DFT results

formula; symmetry; case; functional; remark; result; experiment
Cd2HgS2Te; P3m1; -; BEEF-vdW; -; lowest zone-center optical phonon frequency (negative if imaginary) 20.79 1/cm; -
NbVAl; Imma; -; r2SCAN; -; enthalpy of formation -0.25 eV per atom; -
Tl2ZrBr5I; I4mm, #107; -; PET-MAD-S 1.6 (machine-learned potential); -; mean atomic volume 35.6 Å³/atom; -
BaMnSO; P21/m, #11; -; r2SCAN+rVV10; -; mean atomic volume 19.8 Å³/atom; -
Li2Ca2PAs; P-6m2; -; r2SCAN+D3(BJ); -; hole effective mass mh* harmonically averaged over directions 0.281 m₀; -
ScGe2; Cmcm, #63; +3.6% uniaxial strain along [001]; PBEsol; without LO-TO splitting; ω_max(Γ) 267 1/cm; -
HfV3B8; P6/mmm, #191; -; r2SCAN; -; mean atomic volume 8.3 Å³/atom; -
VMnFeSn; F-43m, #216; -; PET-OMat-S (machine-learned potential); without LO-TO splitting; ω_max(Γ) 272 1/cm; -
chalcopyrite CuAlSe2; -; -; DD-PBE0; -; calculated bandgap 1.95 eV; band gap 2.7 eV (chalcopyrite, 298 K)
BiTeF; P3m1; -; HSE06+D3; -; mean atomic volume 25.7 Å³/atom; -
Al5N2As3; R3m, #160; on the lattice of Ga5N2As3; HSE06; -; density of electronic states g(E) within roughly 0.2 eV on either side of the Fermi level 0.038 states/eV per atom; -
Zr3Pd4P4; I-42m; -; PBEsol; without LO-TO splitting; ω_max(Γ) 385 1/cm; -
TlBiCl6; P312; on the lattice of InBiCl6; rVV10; without LO-TO splitting; ω_max(Γ) 239 1/cm; -
Ag2HfI6; R-3, #148; on the lattice of Na2HfI6; GW (G0W0@PBEsol); -; calculated lowest direct bandgap 2.709 eV; -
ScAl2N3; Imm2, #44; -; vdW-DF-C09; -; electron effective mass 0.49 m₀; -
Cd2SeTe; I-42d; at 2 GPa; r2SCAN+SOC; -; mean atomic volume 30.6 Å³/atom; -